Computed values

- TiSiC2 (Pmn21): mBEEF (remark: doubtful) hole effective mass (harmonic mean over directions) 1.367 m0
- cubic InLiNbRh (#216): WC hole effective mass (harmonic mean over directions) 0.291 m0
- Ca2PdPtH8 (C2/m): r2SCAN hole effective mass (harmonic mean over directions) 0.630 m0, highest Γ-point phonon frequency of the simulation cell 2165 1/cm, energy relative to the composition-weighted average of CaPtH$_4$ and CaPdH$_4$ in their Immm forms 0.146 meV/atom
- tetragonal ordered Na$_{0.5}$Li$_{1.5}$Te (#115): rMGGAC hole effective mass (harmonic mean over directions) 0.664 m0